DFT results

formula & case & method & remark & effective phonon energy (charge +2, along the +2/+1 configuration coordinate) [meV] & relaxation energy (charge +1, from the geometry of charge +2) [eV] & Huang Rhys factor (charge +1, from the geometry of charge +2) & effective phonon energy (charge +1, along the +2/+1 configuration coordinate) [meV] & emission width at 0 K (electron capture at charge +2) [eV] \\
\hline
baddeleyite-type hafnium oxide & aluminum atom occupying a hafnium lattice site paired with an oxygen-site vacancy (AlHf–VO), on the O site with 3 Hf neighbours at a mean 2.08 Å, net spin 1 μB at charge +2 and 0 μB at charge +1, in a metastable form at charge +1 & HISS & such values missed their lab check & 22 & 1.77 & 54 & 30 & 0.51 \\